{"formula": "RhPt₂Ga₂", "sg": "P3̄m1", "xc": "DFT-PBEsol", "mean density of states in a window of roughly ±0.4 eV centred on E_F [states/eV per atom]": 0.246}
{"formula": "Ca3Cu8Ga3", "sg": "P-1", "case": "Sc substituting for Ca (15-fold site), 1 in 6", "xc": "DFT-PBEsol", "mean density of states in a window of roughly ±0.4 eV centred on E_F [states/eV per atom]": 0.439}
{"formula": "Mn2CoSn", "sg": "F-43m", "case": "(110) surface, 6.3 Å film", "xc": "DFT (r2SCAN)", "work function Φ [eV]": 4.4}
{"formula": "Rh₂CuAl₃", "sg": "P4/mmm", "case": "(101) face, 11.2 Å thick", "xc": "OFR2", "remark": "doubtful: it includes the strain energy of another functional's geometry", "surface energy σ [J/m2]": 2.3}
{"formula": "CsVF₃", "sg": "Pm3̄m", "xc": "LDA+U", "theoretical widest gap in the density of states around E_F [eV]": 3.020, "theoretical electronic gap between occupied and empty levels [eV]": 3.020}
{"formula": "YScAgCu", "sg": "P4mm", "xc": "r2SCAN+SOC", "mean density of states in a window of roughly ±0.4 eV centred on E_F [states/eV per atom]": 0.719}
{"formula": "RbPS3", "sg": "Immm", "case": "(110) surface, 16.1 Å film", "xc": "DFT (LDA)", "VBM depth below vacuum [eV]": 5.1}
{"formula": "Fe₅CoPd₂Pt₂", "sg": "Pmm2", "xc": "r2SCAN+rVV10", "remark": "doubtful: it includes the strain energy of another functional's geometry", "energy of mixing ΔE_mix (reference states: Fe₅CoPt₄ and Fe₅CoPd₄, both in space group Pmmm) [meV/atom]": -4.030}
{"formula": "CuAu-ordered CuAlSe₂", "case": "nickel substitutional on copper, 1 out of 8", "xc": "HSE06+D3(BJ)", "remark": "doubtful", "theoretical widest gap in the density of states around E_F [eV]": 2.004, "experiment": "undoped CuAlSe2 (I-42d): band gap 2.7 eV"}
{"formula": "In₃Ga₂As₂Sb₃", "sg": "I4̄m2", "xc": "hybrid DFT (HSE06)", "remark": "doubtful: it includes the strain energy of another functional's geometry", "heat of formation [eV atom⁻¹]": -0.3}
{"formula": "Cu3PS4", "sg": "I-42m", "case": "Ge substituting for P, 1 in 4", "xc": "DFT (r2SCAN)", "lattice constant a [Å]": 5.193, "cell parameter along the c axis [Å]": 10.30, "mean dopant–neighbour distance over the 4 closest atoms [Å]": 2.233, "volume change per atom [%]": 1.341}
{"formula": "Ca₂Au₂Mg₃ZnGa₂", "sg": "C2", "xc": "r2SCAN+SOC", "heat of formation [eV atom⁻¹]": -0.5}
{"formula": "LaAuO₃", "sg": "P2₁/m", "case": "neutral interstitial copper, 30-atom supercell", "xc": "BLYP", "remark": "doubtful", "theoretical widest gap in the density of states around E_F [eV]": 0.979}
{"formula": "MgF₂", "sg": "Pbcn", "case": "(010) face, 11.1 Å thick", "xc": "WC", "theoretical bandgap [eV]": 6.6, "experiment": "bulk MgF2 (P42/mnm): optical gap 11.8 eV (single crystal)"}
{"formula": "SnSi₂", "sg": "P2/m", "case": "neutral silicon vacancy defect (site 4 of 4), 24-atom supercell", "xc": "hybrid DFT (HSE06)", "theoretical electronic gap between occupied and empty levels [eV]": 0.000}
{"formula": "ScTiIr", "sg": "Pnma", "case": "(010) face, 8.6 Å thick", "xc": "HSE12s", "mean density of states in a window of roughly ±0.2 eV centred on E_F [states/eV per atom]": 0.757}
{"formula": "MgSc₂Pt₂", "sg": "P4/mbm", "case": "(100) face, 14.9 Å thick", "xc": "DFT (r2SCAN)", "surface energy σ [J/m2]": 1.6}
{"formula": "HfTiNi₂Si₂", "sg": "Pmn2₁", "xc": "DFT-PBEsol", "mean density of states in a window of roughly ±0.4 eV centred on E_F [states/eV per atom]": 0.479}
{"formula": "RbK₅P₂", "sg": "P3m1", "case": "(112̄0) face, 14.1 Å thick", "xc": "vdW-DF-cx", "remark": "doubtful: the gap is so narrow that the bands may be crossed or inverted", "theoretical direct band gap [eV]": 0.040}
{"formula": "NaAcPb2SeS3", "sg": "Imm2", "xc": "DFT (r2SCAN)", "heat of formation [eV atom⁻¹]": -1.4}
{"formula": "Ti₅Sn₃O", "sg": "P6₃/mcm", "case": "neutral interstitial oxygen, supercell size: 36 atoms, reference: pure elements", "xc": "SevenNet-0 (machine-learned potential)", "formation energy [eV]": -2.8}
{"formula": "Ca₄NiO₆", "sg": "R3̄c", "case": "scandium substitutional on calcium (8-fold site), 12.5% Sc-doped", "xc": "PBEsol+DMFT", "largest long-lived d-shell local moment in the paramagnetic state [μB]": 0.957, "largest instantaneous d-shell moment m_inst [μB]": 1.331}
{"formula": "Au₃Sb₂", "sg": "P3̄m1", "case": "(101̄1) face, 9.5 Å thick", "xc": "DFT-PBEsol", "surface energy σ [J/m2]": 0.4}
{"formula": "Sr₂MnNi₃Ge₄", "sg": "C222", "case": "silver substitutional on nickel (5-fold site), 1 out of 9", "xc": "DFT (r2SCAN)", "substitution energy [eV]": 0.6}